compound & system & theory & remark & result \\
\hline
clean distorted cubic-phase TaN(100) & reaction Ta(NMe2)5 → Ta(NMe2)4* + NMe2* (Ta(NMe2)5 = pentakis(dimethylamido)tantalum) at a full inhibitor layer of bis(dimethylamino)dimethylsilane (bound by SiMe2(NMe2)2 → SiC4H12N* + C2H6N*; 1.3 per nm²), supercell area 1.54 nm², p_gas = 10 Pa & transition-state theory on r²SCAN+rVV10 & not checked against measurements; a product has no bond to the surface, and might desorb; from a constrained structure, not a true saddle; its electronic state is in doubt; the ideal slab's distortion is peculiar to this cell; the product can fall back, so it assumes a further step that takes 1 s; with estimated vibrations & log10(r_net / s⁻¹) per site at 150 °C, competing reactions neglected -13.3; log10(r_net / s⁻¹) per site at 250 °C, competing reactions neglected -14.1; log10(r_net / s⁻¹) per site at 350 °C, competing reactions neglected -14.6 \\
amorphous Al2O3 film surface with an areal OH density of 7.2/nm² & reaction O-[C3H9Si]* + InMe3 → O-InMe2* + [C3H9Si]Me (InMe3 = trimethylindium) at a full inhibitor layer of (dimethylamino)trimethylsilane (bound by SiMe3(NMe2) + H* → SiC3H9* + C2H7N; 2.7 per nm²), supercell area 1.11 nm², p_gas = 10 Pa & transition-state theory on optB88-vdW//r²SCAN+rVV10 & not checked against measurements; one patch of a glass that a learned potential made; the slab has a lower form; with estimated vibrations & log10(r_net / s⁻¹) per site at 150 °C, competing reactions neglected -15.1; log10(r_net / s⁻¹) per site at 250 °C, competing reactions neglected -12.4; log10(r_net / s⁻¹) per site at 350 °C, competing reactions neglected -10.5 \\
amorphous SiO2 with 4.1 OH per nm² & reaction [C6H5O3P]H* + HfCl4 → [C6H5O3P]HfCl3* + HCl at a full inhibitor layer of phenylphosphonic acid (bound by PhPO3H2 + OH* → PC6H6O3* + H2O; 3.4 per nm²), less one molecule per cell,, 1.45 nm² cell, gas at 10 Pa & transition-state theory on HSE06-D3(BJ)//r²SCAN+rVV10 & not checked against measurements; from a constrained structure, not a true saddle; one patch of a glass that a learned potential made; the constraint may raise the top; the products lie above the transition state; the slab has a lower form; with estimated vibrations & log10(r_net / s⁻¹) per site at 150 °C, competing reactions neglected 4.1; log10(r_net / s⁻¹) per site at 250 °C, competing reactions neglected 4.1; log10(r_net / s⁻¹) per site at 350 °C, competing reactions neglected 4.1 \\
amorphous HfO2 film surface with an areal OH density of 6.7/nm² & reaction Hf(NMe2)4 → HfC8H24N4(H)* (in which the surface's O-H bond parts, with what it took from the surface in brackets; Hf(NMe2)4 = tetrakis(dimethylamido)hafnium) at a full inhibitor layer of octylphosphonic acid (bound by OctPO3H2 + OH* → PC8H17O3* + H* + H2O; 5.0 per nm²), less one molecule per cell,, supercell area 1.19 nm², p_gas = 10 Pa & transition-state theory on optB88-vdW//r²SCAN+rVV10 & not checked against measurements; from a constrained structure, not a true saddle; one patch of a glass that a learned potential made; the final products' energy is unknown; the reference layer relaxed to a lower form; with estimated vibrations & log10(r_net / s⁻¹) per site at 150 °C, competing reactions neglected -38.8; log10(r_net / s⁻¹) per site at 250 °C, competing reactions neglected -32.4; log10(r_net / s⁻¹) per site at 350 °C, competing reactions neglected -28.1 \\
bare Pt(111) & reaction [C2H3O2]* + Hf(NMe2)4 → NMe2* + [C2H3O2]Hf(NMe2)3* (Hf(NMe2)4 = tetrakis(dimethylamido)hafnium) at a full inhibitor layer of acetic acid (bound by AcOH → C2H3O2* + ½ H2; 7.2 per nm²), less one molecule per cell,, 1.67 nm² cell, gas at 10 Pa & transition-state theory on rev-vdW-DF2//r²SCAN+rVV10 & not checked against measurements; from a constrained structure, not a true saddle; the final products' energy is unknown; with estimated vibrations & log10(r_net / s⁻¹) per site at 150 °C, competing reactions neglected -37.2; log10(r_net / s⁻¹) per site at 250 °C, competing reactions neglected -31.3; log10(r_net / s⁻¹) per site at 350 °C, competing reactions neglected -27.2 \\
H-terminated Si(100)-(2×1), one H per surface dimer atom & reaction SnCl4 → SnCl3* + Cl*, supercell area 1.18 nm², p_gas = 10 Pa & transition-state theory on r²SCAN+rVV10 & this method missed its lab check on sticking probabilities; an approximate top, which may be no true saddle; the product can fall back, so it assumes a further step that takes 1 s; with estimated vibrations & log10(r_net / s⁻¹) per site at 150 °C, competing reactions neglected -11.7; log10(r_net / s⁻¹) per site at 250 °C, competing reactions neglected -9.3; log10(r_net / s⁻¹) per site at 350 °C, competing reactions neglected -7.7; log10(r_net / s⁻¹) per site at 450 °C, competing reactions neglected -7.2 \\
TiN(100) (clean surface) & reaction [C9H15N2]* + Ru(tmm)(CO)3 → [C9H15N2]Ru(tmm)(CO)2* + CO (Ru(tmm)(CO)3 = tricarbonyl(trimethylenemethane)ruthenium) at a full inhibitor layer of 1,3-diisopropylimidazol-2-ylidene (bound by IiPr → C9H15N2* + ½ H2; 1.7 per nm²), supercell area 1.78 nm², p_gas = 10 Pa & transition-state theory on optB88-vdW//r²SCAN+rVV10 & not checked against measurements; from a constrained structure, not a true saddle; its electronic state is in doubt; the final products' energy is unknown; with estimated vibrations & log10(r_net / s⁻¹) per site at 150 °C, competing reactions neglected -45.7; log10(r_net / s⁻¹) per site at 250 °C, competing reactions neglected -37.4; log10(r_net / s⁻¹) per site at 350 °C, competing reactions neglected -31.8 \\
amorphous Si3N4 surface with 4.3 NH2 nm⁻² and 4.3 NH nm⁻² & reaction C8H18O3P* + H2O → OctPO3H2 + OH* at a full inhibitor layer of octylphosphonic acid (bound by OctPO3H2 + NH2* → PC8H18O3* + NH3; 4.3 per nm²), supercell area 1.16 nm², p_gas = 10 Pa & transition-state theory on ωB97M-V//r²SCAN+rVV10 & r2SCAN+rVV10 missed its lab check on layers' densities and losses; its edge-sharing tetrahedra may be unusually reactive; one patch of a glass that a learned potential made; the slab has a lower form & log10(r_net / s⁻¹) per site at 150 °C, competing reactions neglected -15.6; log10(r_net / s⁻¹) per site at 250 °C, competing reactions neglected -10.5; log10(r_net / s⁻¹) per site at 350 °C, competing reactions neglected -7.9; log10(r_net / s⁻¹) per site at 450 °C, competing reactions neglected -6.5 \\
bare Cu(111) & reaction HfCl4 → HfCl3* + Cl* at a full inhibitor layer of p-toluidine (bound by toluidine → C7H8N* + ½ H2; 4.0 per nm²), 1.48 nm² cell, gas at 10 Pa & transition-state theory on rev-vdW-DF2//r²SCAN+rVV10 & not checked against measurements; from a constrained structure, not a true saddle; the inhibitors move aside, over an unknown barrier; the product can fall back, so it assumes a further step that takes 1 s; the top may be a constrained point on the way into the layer; with estimated vibrations & log10(r_net / s⁻¹) per site at 150 °C, competing reactions neglected -12.9; log10(r_net / s⁻¹) per site at 250 °C, competing reactions neglected -12.7; log10(r_net / s⁻¹) per site at 350 °C, competing reactions neglected -12.6 \\
bare (110) face of tungsten & reaction HfI4 → HfI3* + I* at a full inhibitor layer of butanethiol (bound by BuSH → C4H9S* + ½ H2; 6.1 per nm²), supercell area 1.48 nm², p_gas = 10 Pa & transition-state theory on rev-vdW-DF2//r²SCAN+rVV10 & not checked against measurements; from a constrained structure, not a true saddle; the final products' energy is unknown; the inhibitors move aside, over an unknown barrier; with estimated vibrations & log10(r_net / s⁻¹) per site at 150 °C, competing reactions neglected -51.1; log10(r_net / s⁻¹) per site at 250 °C, competing reactions neglected -41.7; log10(r_net / s⁻¹) per site at 350 °C, competing reactions neglected -35.3 \\
amorphous MoO3 with 4.1 OH per nm² (a model of molybdenum's native oxide), carrying the product of Ru(PhEt)(Et-chd) → Ru(PhEt)* + Et-chd & reaction Ru(PhEt)* + H2 → Ru(H2)* + PhEt, supercell area 1.46 nm², p_gas = 10 Pa & transition-state theory on r²SCAN+rVV10 & not checked against measurements; a lower path may exist; a structure isn't fully relaxed; from a constrained structure, not a true saddle; includes a rearrangement of the surface; its electronic state is in doubt; one patch of a glass that a learned potential made; the precursor's own reaction is doubtful; with estimated vibrations & log10(r_net / s⁻¹) per site at 150 °C, competing reactions neglected -6.4; log10(r_net / s⁻¹) per site at 250 °C, competing reactions neglected -3.8; log10(r_net / s⁻¹) per site at 350 °C, competing reactions neglected -2.4; log10(r_net / s⁻¹) per site at 450 °C, competing reactions neglected -1.5 \\
bare (110) face of molybdenum & reaction C3H10NSi* → CH3* + C2H7NSi* at a full inhibitor layer of hexamethyldisilazane (bound by SiMe3(NHSiMe3) → SiC3H10N* + SiC3H9*; 1.3 per nm²), 1.54 nm² periodic slab model & transition-state theory on rev-vdW-DF2//r²SCAN+rVV10 & r2SCAN+rVV10 missed its lab check on layers' densities and losses; faster ways of decomposing weren't searched; the product can fall back, so it assumes a further step that takes 1 s; the products may lie far above their lowest places; with estimated vibrations & log10(r_net / s⁻¹) per site at 150 °C, competing reactions neglected 3.0; log10(r_net / s⁻¹) per site at 250 °C, competing reactions neglected 4.4; log10(r_net / s⁻¹) per site at 350 °C, competing reactions neglected 3.7; log10(r_net / s⁻¹) per site at 450 °C, competing reactions neglected 3.1 \\
bare (0001) face of ruthenium & reaction Ru(acac)2(CO)2 → Ru(acac)2(CO)* + CO* (Ru(acac)2(CO)2 = bis(acetylacetonato)dicarbonylruthenium) at a full inhibitor layer of bis(dimethylamino)dimethylsilane (bound by SiMe2(NMe2)2 → SiC6H17N2* + ½ H2; 1.9 per nm²), less one molecule per cell,, supercell area 1.57 nm², p_gas = 10 Pa & transition-state theory on r²SCAN+rVV10 & not checked against measurements; the product can fall back, so it assumes a further step that takes 1 s; with estimated vibrations & log10(r_net / s⁻¹) per site at 150 °C, competing reactions neglected 4.0; log10(r_net / s⁻¹) per site at 250 °C, competing reactions neglected 3.7; log10(r_net / s⁻¹) per site at 350 °C, competing reactions neglected 3.4 \\
bare (0001) face of cobalt & reaction [C4H9O3P]H* + MoCl5 → [C4H9O3P]MoCl4* + HCl at a full inhibitor layer of butylphosphonic acid (bound by BuPO3H2 → PC4H10O3* + ½ H2; 5.4 per nm²), less one molecule per cell,, supercell area 1.47 nm², p_gas = 10 Pa & transition-state theory on r²SCAN+rVV10 & not checked against measurements; an upper limit; assumes that the by-product leaves freely; each molecule is taken to wait as the bound ion; from a constrained structure, not a true saddle; its electronic state is in doubt; the adsorbed precursor is ionized, so this holds only at about one per cell; the final products' energy is unknown; the top may be a constrained point on the way into the layer; with estimated vibrations & log10(r_net / s⁻¹) per site at 250 °C, competing reactions neglected 2.2; log10(r_net / s⁻¹) per site at 400 °C, competing reactions neglected 1.9; log10(r_net / s⁻¹) per site at 550 °C, competing reactions neglected 1.5 \\
AlN(0001), with NH2 on three in four of the top Al atoms and NH3 on the rest, carrying the product of Ru(chd)(CO)3 → Ru(chd)(CO)2* + CO & reaction Ru(chd)(CO)2* + H2 → Ru(chd)(CO)2(H2) (which leaves the surface), 1.00 nm² cell, gas at 10 Pa & transition-state theory on optB88-vdW//r²SCAN+rVV10 & not checked against measurements; a barrierless path may exist; the polar slab has an unscreened field; the surface rearranged as it relaxed & log10(r_net / s⁻¹) per site at 150 °C, competing reactions neglected 2.9; log10(r_net / s⁻¹) per site at 250 °C, competing reactions neglected 3.3; log10(r_net / s⁻¹) per site at 350 °C, competing reactions neglected 3.6; log10(r_net / s⁻¹) per site at 450 °C, competing reactions neglected 3.8 \\
wurtzite CoO(0001) with 5.7 bridging OH per nm² (a model of cobalt's native oxide) & reaction Ru(tmm)(CO)3 → Ru(tmm)(CO)2* + CO (Ru(tmm)(CO)3 = tricarbonyl(trimethylenemethane)ruthenium) at a full inhibitor layer of butylphosphonic acid (bound by BuPO3H2 → PC4H10O3* + H*; 2.8 per nm²), less one molecule per cell,, 1.40 nm² cell, gas at 10 Pa & transition-state theory on HSE06-D3(BJ)//r²SCAN+rVV10 & not checked against measurements; a product has no bond to the surface, and might desorb; an unconfirmed saddle; the separated products may be too high; with estimated vibrations & log10(r_net / s⁻¹) per site at 150 °C, competing reactions neglected -11.4; log10(r_net / s⁻¹) per site at 250 °C, competing reactions neglected -9.3; log10(r_net / s⁻¹) per site at 350 °C, competing reactions neglected -7.8 \\
a-Ta2O5 (4.7 OH/nm²) bearing O-Mo(PhEt)(PhEt·H)* formed by O-H* + Mo(PhEt)2 → O-Mo(PhEt)(PhEt·H)* & reaction Mo(PhEt)(PhEt·H)* + H2 → MoH(PhEt)* + PhEt·H2, supercell area 1.27 nm², p_gas = 10 Pa & transition-state theory on HSE06-D3(BJ)//r²SCAN+rVV10 & not checked against measurements; a lower path may exist; a structure isn't fully relaxed; includes a rearrangement of the surface; its electronic state is in doubt; one patch of a glass that a learned potential made; the precursor's own reaction is doubtful; the reference surface isn't in its lowest form; the saddle may be that of another motion; the slab has a lower form; the surface rearranged as it relaxed & log10(r_net / s⁻¹) per site at 150 °C, competing reactions neglected -6.9; log10(r_net / s⁻¹) per site at 250 °C, competing reactions neglected -4.6; log10(r_net / s⁻¹) per site at 350 °C, competing reactions neglected -3.0; log10(r_net / s⁻¹) per site at 450 °C, competing reactions neglected -1.8 \\